- Mg2SnSiP4 (I-4): PET-OMAD-S (machine-learned potential) incompressibility 66 GPa
- Rh₃Ga₂Al (P4/mmm, #123): PET-OMat-S (machine-learned potential) incompressibility 180 GPa
- Rb₂K₂Na₄SeS₃ (I4mm, #107): SevenNet-0 (machine-learned potential) incompressibility 20 GPa
- In₃Ga₂P₂Sb₃ (R3m, #160): GGA-PBEsol incompressibility 50 GPa
- AuRhS2 (R-3m): SevenNet-l3i5 (machine-learned potential) incompressibility 106 GPa
- ScInSe₂ (Amm2, #38): GGA-PBEsol incompressibility 51 GPa
- AgGa₂SbTe₂ (I-4m2, #119): SevenNet-0 (machine-learned potential) incompressibility 38 GPa
- WTaRuNi (Pmmm): GGA-PBEsol incompressibility 277 GPa